N incorporated on the O sublattice in monoclinic Au2HfMgO4 [#10] was studied in the study of a defect in HSE06 (with r2SCAN's lattice and size correction), where its defect's acceptor level by HSE06, above the valence-band top equals 0.08 eV and its defect's deepest level by HSE06, from the nearer band edge equals 0.08 eV.